elementary step Ta(CH3)F4(ads) + H(ads) → TaF4(ads) + CH4(ads) on the Al-terminated (110) surface of Al3Ta | r2SCAN+rVV10//rev-vdW-DF2 (remark: this method puts whole depositions too far uphill) | surface reaction energy ΔE, each adsorbate in its own cell: -0.55 eV
otherwise H-passivated Si(001)-2×1 surface with Ge as the topmost atomic layer, reaction SnH2* → Sn* + H2(g) (elimination from an adsorbed fragment; the group's H leaves with one of its own H atoms) bridging neighbouring atoms of two dimers in one row (Ge and Ge), 2.36 nm² cell | r2SCAN+rVV10 (remark: not checked against measurements) | reaction energy ΔEr to the isolated products: 0.51 eV | reaction energy to the adsorbed products, before desorption: 0.44 eV | energy of desorption of the gaseous product: 0.07 eV
the reaction SiH2Cl* → SiH2* + Cl* on Si-terminated hexagonal MoSi2(10-11) | r2SCAN+rVV10//rev-vdW-DF2 (remark: not checked against measurements; a pose with a barely broken bond is lower) | surface reaction energy ΔE, each adsorbate in its own cell: -0.70 eV
amorphous AlN, reaction Al-N + HF → Al-F + H-N of one molecule with one Al-N bond, at one 1.86 Å bond picked as typical, with the attacked Al bonded to 4 N, and the leaving N to 4 Al at angles of 84°, 112° and 136° to the bond | r2SCAN on r2SCAN+rVV10 geometries (remark: the same calculation in r2SCAN+rVV10 missed its lab check on reaction energies; a learned potential made the glass; other bonds change too; the search is unsure in glasses with a metal; the molecule falls apart with no barrier; the attacked bond doesn't fully break) | reaction energy ΔE referenced to the isolated molecule and the bare glass, negative if favorable: 0.12 eV
reaction RuO(tmm)* → RuO* + tmm* on Ru(0001), tmm: trimethylenemethane | optB88-vdW//rev-vdW-DF2 (remark: this method puts whole depositions too far uphill) | surface reaction energy ΔE, each adsorbate in its own cell: -0.12 eV
reaction N2* → 2 N* on Si-terminated C54-TiSi2(111) | r2SCAN+rVV10//rev-vdW-DF2 (remark: not checked against measurements) | surface reaction energy ΔE, each adsorbate in its own cell: -2.16 eV
reaction Ir(acac)* → Ir* + acac* on Si-terminated IrSi(011) (axes b < a < c), acac: acetylacetonate | optB88-vdW//rev-vdW-DF2 (remark: this method puts whole depositions too far uphill) | surface reaction energy ΔE, each adsorbate in its own cell: 0.24 eV
the reaction SiI2* → SiI* + I* on Ni/Si-terminated NiSi(010) (axes b < a < c) | r2SCAN+rVV10//rev-vdW-DF2 (remark: not checked against measurements) | surface reaction energy ΔE, each adsorbate in its own cell: -0.28 eV